Simulation summary

Calculations on a substitutional lithium impurity at the magnesium site adjacent to a substitutional lithium impurity at the magnesium site in rock salt magnesium oxide (charge 0, spin 1, about D2h symmetry, nucleus: Mg with 6 O at 2.07 to 2.12 Å, 2.12 Å from the atom with the most spin, mean of 4 alike) with DD-PBE0 on HSE06 geometries (remark: HSE06, which gave the structure, may spread the hole too far) yield a ²⁵Mg quadrupolar coupling constant C$_Q$ of 3.34 MHz and a Voronoi spin population of the atom of -0.006 electrons.
With ωB97M-V//ωB97X-D3(BJ), we obtain for SiH$_2$(OCH$_3$)$_2$(g) + SiH$_4$(g) → 2 SiH$_3$OCH$_3$(g) a quantum tunnelling correction factor at 100 °C from the Eckart model for the highest transition state of 1, a quantum tunnelling correction factor at 200 °C from the Eckart model for the highest transition state of 1, a quantum tunnelling correction factor at 300 °C from the Eckart model for the highest transition state of 1 and a quantum tunnelling correction factor at 400 °C from the Eckart model for the highest transition state of 1.
Calculations on a free-standing α-Ga$_2$O$_3$(11$\bar{2}$0) thin film (corundum, R$\bar{3}$c, 10 cation layers) (Miller indices referred to a 5.0 × 5.0 × 13.4 Å cell, clean surface) with r²SCAN+rVV10 (remark: not checked against measurements) yield a surface stress f along the 5.33 Å cell axis (f > 0 for tension) of 1.37 N/m, a surface stress ⊥ 5.33 Å cell edge (+ tensile, − compressive) of 3.76 N/m and a surface shear stress magnitude along the 5.33 Å cell vector of 1.11 N/m.
With ωB97M-V/C-PCM//B3LYP-D4, we obtain for the aqueous cleavage of the Si-O bond of Si(OH)2-O in the ring Si(OH)2O(SiH2O) (a cluster model of strained SiO2) by HO2⁻ (keeping its O-O bond) (extra explicit waters: 3, etchant: 1 M, mechanism: associative) (remark: this method missed its lab check; the change with temperature is unreliable; another of the molecules may react from a side branch more easily) a lg(k/s⁻¹) per bond from Eyring theory at 80 °C and c(etchant) = 1 mol/L of 7.5.
Calculations on the O atom (of those within 4 Å) whose 1s level changes most at an O vacancy (charge 0) in Ga-Zn-O in the amorphous phase (Ga:Zn at. ratio 5:1) with r²SCAN with a full core hole (remark: such values missed their lab check; a learned potential made the glass; some sites include a lasting rearrangement of the glass) yield a mean O K-edge absorption onset over the 7 sites bonded to 3 Ga (cross-section threshold 0.25 Mb, 1 eV broadening, calibrated to the measured ZnO peak) of 532.58 eV, a ⟨E$_{onset}$⟩ of O K-edge XAS over the 3 sites bound to 3 Ga and 1 Zn (σ = 0.25 Mb, 1 eV smearing, energy scale set by the measured ZnO peak) of 532.50 eV, an O K-edge NEXAFS centroid position (528 to 548 eV, broadened by 1 eV, energy axis calibrated on the experimental ZnO peak, mean of 32 absorbing sites) of 538.74 eV, an O K-edge XANES centroid energy (min. of 32 sites, range 528–548 eV, broadening 1 eV, calibrated to the expt. ZnO peak) of 538.23 eV, a highest O K-edge XAS centroid among 32 sites (528–548 eV window, 1 eV broadening, aligned to the experimental peak of ZnO) of 539.20 eV and a 1σ of the O K-edge XANES centroid (N = 32 sites) of 0.25 eV.
Calculations on a surface O atom (bonded to 3 Mo, and to Ti of the adsorbate; 0.1 Å above the adsorbate-free surface's top heavy atom; one of 2 alike) beside reacted Ti(OiPr)4 (split into C9H21O3Ti (on Mo and O) and C3H7O (on Mo)) on O(2×1)/Mo(110) with threefold-hollow adsorption at θ_O = 0.5 (surface coverage 0.55 nm⁻²) with r²SCAN ΔSCF on r²SCAN+rVV10 geometries (remark: its lab check passed, but had no case like this; other products may be lower) yield a BE(O 1s) relative to the Fermi edge with single-line experimental calibration of 530.56 eV.
With DD-r²SCAN, we obtain for a substitutional fluorine impurity at the oxygen site adjacent to a substitutional germanium impurity at the aluminum site in alpha-aluminum oxide (R$\bar{3}$c, #167) (lowest-energy configuration for each charge state) (remark: the pair may not be bound; not checked against measurements) a defect relaxation volume in charge state +2 at E$_F$ = E$_{VBM}$ of 4.0 Å^3, a relaxation volume in charge state +2 with the Fermi level at the conduction band minimum of 20.1 Å^3, a dE_f/dε_∥ ((001) biaxial strain, tension positive, charge state +2, E$_F$ = E$_{VBM}$) of 59 meV/%, a lowest slope of formation energy vs. tensile strain among defect orientations, uniaxial stress along [100], charge +2, Fermi level at the valence band maximum of -14 meV/% and a strain coefficient of the formation energy (tension positive) for uniaxial loading along [100] with free lateral relaxation, most positive over orientations, charge +2, Fermi level at E$_V$ of 44 meV/%.
With ωB97M-V//ωB97X-D3(BJ), we obtain for the gas-phase dissociation BPhCl2⁺ → BPhCl⁺ + Cl (remark: not checked against measurements) a D(0 K) of 2.31 eV.
Calculations on a Zn atom (bonded to 4 O; to 5 O without the defect; 1.81 Å from the defect) at an O vacancy (charge 0; the missing O was bonded to 1 In, 1 Ga and 2 Zn; nearest metals Zn at 1.7 Å, In at 1.7 Å, Zn at 1.8 Å, Ga at 2.4 Å and Ga at 3.6 Å) in amorphous indium gallium zinc oxide with an atomic ratio of In:Ga:Zn = 1:4:1 with LAK on r²SCAN geometries (remark: such values missed their lab check; a learned potential made the glass; the sign means little, as η is near 1) yield a ⁶⁷Zn quadrupolar coupling constant C_Q of -17.9 MHz.
With r²SCAN, we obtain for a Ga atom (with a share of the trapped electrons; neighbours O at 1.86, 1.88 and 1.91 Å; nearest metal Ga at 2.38 Å; 1.92 Å from the defect) at an O vacancy holding one H (charge -1; as H on metal; the missing O was bonded to 3 Ga; nearest metals Ga at 1.4 Å, Ga at 1.9 Å, Ga at 2.0 Å, Ga at 3.2 Å and Ga at 3.5 Å) in amorphous In-Ga oxide (In:Ga = 1:5) (remark: not checked against measurements; a learned potential made the glass; metals trap two of the electrons, and in HSE06 such forms are almost never as stable as charge +1; without the cell's charged background, about 0.2 eV higher per unit of positive charge; with the core hole its sign may differ) an initial-state Ga 1s core-level binding energy shift relative to the Ga average in the defect-free film of -0.45 eV and an initial-state Ga 1s core-level shift (CLS) from the same atom's binding energy in the pristine structure of -0.49 eV.
With rev-vdW-DF2, we obtain for the band of the O-H stretch of OH bonded to two Hf (one mode per cell) at the reacting site before the step O-H* + HfCl4 → O-HfCl3* + HCl on OH-terminated amorphous HfO$_2$ (6.7 OH nm⁻²) (computational cell 1.2 nm² in area) (remark: such values missed their lab check in r2SCAN+rVV10; one small patch, and a learned potential made the glass) a vibrational frequency in the harmonic approximation of 3687 1/cm.
Calculations on nitrogen vacancy near the interface of (0001)-oriented GaN with Al$_2$SiO$_5$ (4.1 Å into the GaN from interface 1, the Ga face, (0001), of GaN against Al2SiO5, total charge +2, reaction: H in the N vacancy → the vacancy + H on a nearby anion) with r²SCAN (remark: one path at one site in one model; not checked against measurements) yield a forward activation energy of 2.19 eV, a reverse reaction barrier of 1.40 eV and an energy of the final state relative to the initial state of 0.79 eV.